Computed values

[HSE06 hybrid DFT] B4 MgSe, +2.4% (10-10) biaxial strain: computed bandgap = 3.45 eV; vs experiment: unstrained MgSe (zinc blende, F-43m): band gap = 4.05 eV (300 K)